{"compound": "BrCl2Rb", "space_group": "R-3m, No. 166", "method": "PBEsol+D3", "m_h* (harmonic average over directions) [m_0]": 1.705}
{"compound": "AgTe2Y", "space_group": "P-3m1, No. 164", "method": "r²SCAN", "m_h* (harmonic average over directions) [m_0]": 0.256}
{"compound": "silver aluminium sulfide", "space_group": "P3m1, No. 156", "method": "r²SCAN", "m_h* (harmonic average over directions) [m_0]": 0.727}
{"compound": "LiTlBr2Cl2", "space_group": "P21/m", "system": "2 + 2 superlattice", "method": "rev-vdW-DF2", "m_h* (harmonic average over directions) [m_0]": 1.023, "modulus of rigidity (Hill average) [GPa]": 8.87, "aggregate Young's modulus Y (VRH) [GPa]": 22.77, "ν_VRH": 0.283}